DFT results

According to LAK with a full core hole on r²SCAN geometries, an O atom (neighbours Ga at 1.84 Å (which has 4 O), Ga at 1.89 Å (5 O), In at 2.14 Å (6 O)) in amorphous InGaZnO4 (defect-free, quenched sample 7, 1 eV broadening, energy scale calibrated to ZnO's measured peak) (remark: not checked against measurements; a learned potential made the glass) has an oxygen K-edge photoabsorption cross section at peak 1 of 3 of 1.19 Mb, a σ_abs at O K-edge peak 2 of 3 of 0.76 Mb and an O K-edge NEXAFS cross section at the 3rd of 3 maxima of 0.51 Mb. According to PBEsol ΔSCF on r²SCAN+rVV10 geometries, a Hf atom (in C12H33HfN4; bonded to 4 N, and to O of the surface) of reacted Hf(NEtMe)4 (turned into C12H33HfN4 (with H from the slab, on O)) on α-quartz SiO2(0001) with 9.7 geminal silanols per nm² (coverage 0.70 per nm²) (remark: not checked against measurements; other products may be lower; less sure for a transition metal in a compound) has a ΔBE(Hf 4f7/2) vs. Hf bonded to 4 N in Hf(NEtMe)4(g) of 0.42 eV.